[PBE] ScCrRh6C (space group F-43m): volume = 13.7 A^3/atom
[r2SCAN+rVV10] monoclinic Al2CsF7 (space group P2/c): volume = 13.3 A^3/atom